| Crystal | Case | Functional | Remark | Result |
|---|---|---|---|---|
| gas-phase dissociation Ir(thd)(CO) → Ir(CO) + thd | thd: 2,2,6,6-tetramethyl-3,5-heptanedionato | PBE0-D3(BJ)//ωB97X-D3(BJ) | not checked against measurements | bond dissociation energy at 0 K 3.70 eV |
| gas-phase reaction Cd(OEt)2 → Cd(OEt) + OEt | - | PBE0-D3(BJ) | - | Cd-O distance to the leaving ligand in the reactant 1.965 Å; total Wiberg-Mayer bond order to the leaving ligand 0.48; relaxed force constant of the bond that breaks 280 N/m; Bader charge on the leaving ligand in the reactant -0.59 e; electronic dissociation energy to unrelaxed fragments 283 kJ/mol |